First-principles data

We ran transition-state theory on HSE06-D3(BJ)//r²SCAN+rVV10 on the reaction O-H* + HfCp2Me2 → O-Hf(C5H5)2Me* + CH4 (HfCp2Me2 = bis(cyclopentadienyl)dimethylhafnium) at a full inhibitor layer of (dimethylamino)trimethylsilane (bound by SiMe3(NMe2) + H* → SiC3H9* + C2H7N; 2.8 per nm²), less one molecule per cell, on amorphous SiO2 surface bearing 4.1 OH groups per nm² (cell footprint 1.45 nm², gas pressure set to 10 Pa) (remark: not checked against measurements; one patch of a glass that a learned potential made; the slab has a lower form; with estimated vibrations) and found that its log10 of the site-normalized net reaction rate in s⁻¹ at 150 °C, with competing channels neglected is -6.0, its log10 of the site-normalized net reaction rate in s⁻¹ at 250 °C, with competing channels neglected is -5.3 and its log10 of the site-normalized net reaction rate in s⁻¹ at 350 °C, with competing channels neglected is -4.8.